Calculated properties

| Formula | Symmetry | System | Theory | Remark | Magnetic moment [μB per atom] | observed |
|---|---|---|---|---|---|---|
| Ag2ZnVTe4 | I-4, #82 | - | AM05 | - | 0.12 | - |
| CoMn3B2 | Fmm2, #42 | - | r2SCAN | - | 1.30 | - |
| MoRuIrO6 | P3m1 | -0.5% biaxial strain in the (0001) plane | mBEEF | - | 0.22 | - |
| Ni3Si | I4/mmm, #139 | on the lattice of Ni3Ge | r2SCAN | - | 0.00 | - |
| PrCo2B2 | I4/mmm, #139 | - | HSE06 | - | 0.38 | saturation moment per atom 0.334 μB |
| Ti | Pm-3n | - | HSE06 | - | 1.02 | - |
| MnGa2O4 | I-4, #82 | - | HSE06 | - | 0.71 | - |
| Li3RhO4 | Cmmm | -1% biaxial strain in the (010) plane | LDA | - | 0.00 | - |
| Hf4VRu | P4/mmm, #123 | - | HSE06 | not the ground state | 0.66 | - |
| CuB2O4 | C2/c | - | HSE06 | not the ground state | 0.14 | - |
| MgMnPt2 | Pmmm | - | TASK | - | 0.00 | - |
| L21 GdCu2In | - | - | PBEsol | - | 1.77 | - |
| AgCuAsO4 | I-4, #82 | - | HISS | doubtful: it relaxed to a cell whose proportions differ from the given one's by over 8% | 0.14 | - |
| TiAuZn | P4mm, #99 | - | HSE06 | - | 0.35 | - |
| RbFeS2 | C2/c, #15 | - | PBEsol | - | 0.00 | - |
| MnTa2O6 | C2/m, #12 | - | HSE06 | - | 0.56 | - |
| SbFeO3 | Pm, #6 | - | TM | not the ground state | 1.00 | - |
| MoTiSe2Te2 | P2/m, #10 | on the lattice of HfTiSe2Te2 | LDA | - | 0.00 | - |
| Mn2GaGe | I4mm | - | HSE12s | doubtful: it relaxed to a cell whose proportions differ from the given one's by over 8% | 2.15 | - |
| FeRuRhGe | F-43m | - | vdW-DF2 | - | 1.08 | - |
| BaCuO2 | Cmcm | - | mBEEF | - | 0.25 | - |
| Zr3CoNi2Zn3 | P-62m, #189 | - | r2SCAN | - | 0.06 | - |
| NiRe2O8 | P-3m1, #164 | +3% biaxial strain in the (0001) plane | HSE06 | - | 0.18 | - |
| Ba2MnO3 | Immm, #71 | on the lattice of Sr2MnO3 | HSE06 | - | 0.53 | - |